zinc blende gallium monoarsenide, Ga_i, charge +1, atom: As with 5 Ga at 2.46 to 2.88 Å, 2.9 Å from the defect / r2SCAN ΔSCF (remark: such values missed their lab check; one k-point can split like atoms by about 0.3 eV) / As 3d XPS chemical shift relative to the defect-free host 0.28 eV / initial-state term of ΔEB(As 3d) (defective minus perfect crystal) 0.39 eV / screening contribution to the As 3d binding-energy shift with respect to the pristine crystal -0.11 eV